Mo(110) with half a monolayer of O adsorbed at three-fold hollows in a (2×1) pattern, surface Mo atom (bonded to 2 O and 10 Mo, and to O and N of the adsorbate; 0.9 Å below the adsorbate-free surface's top heavy atom) beside intact adsorbed N2O, θ = 0.89 nm⁻²; r2SCAN on r2SCAN+rVV10 geometries (remark: at best metastable, as a reacted form is lower); ground-state q$_{Bader}$(Mo): 0.93 e; final-state Bader charge of Mo, including the core-hole charge: 0.47 e
gaseous Zr(MeCp)2⁻, quartet, anion of: bis(methylcyclopentadienyl)zirconium; B2GP-PLYP-D3(BJ)//ωB97X-D3(BJ); relative electronic energy of the doublet state (quartet = 0): 0.29 eV
single adsorbed Al atom on Al(111) surface-alloyed with Ge to 25% of the top layer; transition-state theory on r2SCAN+rVV10 (remark: not checked against measurements; the added element's arrangement is assumed); site-to-site jump frequency per path along the easiest direction at 25 °C: 1.1e+11 s⁻¹
gas-phase dissociative electron attachment e⁻ + Si(OH)3(OMe) → Si(OH)2(OMe)⁻ + OH; CCSD(T)//ωB97X-D3(BJ) (remark: not checked against measurements); thermodynamic threshold (T = 0 K): 4.53 eV
amorphous mixed oxide of indium, gallium and zinc in the atomic proportions 3:1:2, O atom (bonded to 3 In and 1 Zn; 3.78 Å from the defect) at an O vacancy (charge 0; the missing O was bonded to 4 In; nearest metals In at 1.7 Å, In at 2.1 Å, In at 2.2 Å, In at 2.4 Å and Ga at 3.4 Å); LAK on r2SCAN geometries (remark: such values missed their lab check; a learned potential made the glass; includes a lasting rearrangement of the glass); ¹⁷O C_Q: -2.03 MHz
elementary step SiI* → I* + Si* on the Si-terminated CoSi$_{2}$(111) slab; optB88-vdW//rev-vdW-DF2 (remark: not checked against measurements); reaction energy for separately adsorbed reactants and products: -0.12 eV
the aqueous reaction HF + H9N3O2Si3 (SMILES O[Si]1(O)N[SiH2]N[SiH2]N1) → SiF(OH)2(NHSiH2NHSiH2NH2), undissociated molecules at 1 mol/L in pure water, no explicit solvent; r2SCAN-D4/SMD//B3LYP-D4 (remark: checked against only a few measurements; the continuum hydrates HF too weakly); ΔG at 25 °C: -80.2 kJ/mol
P4mm BaTiO$_{3}$(001) ferroelectric capacitor with RuO$_{2}$-terminated SrRuO$_{3}$(001) top and bottom electrodes in short circuit, 17 cation planes thick, ending in BaO, cubic perovskite SrRuO3 strained to fit the film, abrupt single-domain model, with Sr in place of all the outermost cations at its top interface, polarized toward the top interface; PBEsol on r2SCAN+rVV10 geometries (remark: not checked against measurements; sensitive to spin; a band edge may be pinned at the Fermi level); out-of-plane electric field in the film (negative when opposite to the polarization): -2.0 MV/cm
SiO2 on Si0.75Ge0.25(001) strained to Si, Si dangling bond (backed by two Si and one Ge, a centre of the Pb family) near the interface, 0.9 Å into the Si0.75Ge0.25 from interface 1, total charge +1, reaction: Si-H + H in a bond of the channel → bare Si + H2; r2SCAN + transition-state theory with a kT/h prefactor (remark: one path at one site in one model; the reactants have a lower arrangement; a lower spin state wasn't relaxed; the same calculation in HSE06 missed its lab check); log10(k$_{f}$/s⁻¹) with zero-point energy correction at 125 °C: 2.3; log10(k$_{f}$/s⁻¹) with zero-point energy correction at 400 °C: 6.9
amorphous InZnO_x (In/Zn = 2/1), O atom (neighbours Zn at 2.05 Å (which has 4 O), In at 2.05 Å (5 O), Zn at 2.07 Å (4 O), In at 2.28 Å (5 O); 2.5 Å from the defect) at an O vacancy (charge +2; the missing O was bonded to 1 In and 3 Zn; nearest metals Zn at 2.0 Å, Zn at 2.0 Å, Zn at 2.3 Å, In at 2.7 Å and In at 3.3 Å); LAK ΔSCF on r2SCAN geometries (remark: not checked against measurements; a learned potential made the glass; without the cell's charged background, about 0.2 eV higher per unit of positive charge); core-electron binding energy shift ΔCEBE of O 1s from the O mean in the defect-free film: 0.25 eV
O-doped zinc-blende Al$_{0.67}$Sc$_{0.33}$N with 6.25% anion substitution and compensating cation vacancies on 2.08% of cation sites, σ = 0, single SQS configuration, Al$_{31}$Sc$_{16}$N$_{45}$O$_{3}$; r2SCAN+rVV10; Al effective coordination number: 4.0; mean bond length of aluminum atoms: 1.901 Å; Sc effective coordination number: 4.0; mean bond length of scandium atoms: 2.073 Å; N effective coordination number: 3.8; mean bond length of nitrogen atoms: 1.948 Å
bcc-Mo(110)/B20-CoSi(001) heterointerface, sequence from the lowest layer up, 8:3 near-coincidence of surface cells, strains within 2.2%, 10° rotation between one crystal's close-packed rows and the next's; PBEsol (remark: the same calculation in r2SCAN missed its lab check; an idealized interface); W$_{ad}$ (CoSi on Mo): 4.09 J/m^2